Calculated properties

We ran DFT-PBEsol on the Sc-Zr-Cu-Ga compound ScZrCu4Ga2 (#187) and found that its mean density of states in a window of roughly ±0.2 eV centred on EF is 0.436 states/eV per atom, its VRH shear modulus G is 62.30 GPa, its Young's modulus E in the Hill approximation is 160.9 GPa, its C11 is 225.2 GPa, its C12 is 98.77 GPa and its C13 is 70.88 GPa.

When rock-salt TaO is calculated with DFT (LDA), the mean density of states in a window of roughly ±0.2 eV centred on EF is 0.629 states/eV per atom and the mean Fermi velocity ⟨vF⟩ is 8.289 10⁵ m/s.

When the Ta-Ti-Nb compound Ta2TiNb3 (#166) (keeping the Ta2Nb3V lattice) is calculated with DFT-r2SCAN, the mean NN distance is 2.777 Å and the ⟨d⟩ from the Ti site to its 6 NNs is 2.630 Å.

We ran DFT-HSE06 on Si (#206) (biaxial ε∥ = +0.5%, (111) plane) and found that its strain-induced change in total energy is 0.552 meV per atom and its average in-plane normal stress (+ tensile, − compressive) is 1.037 GPa.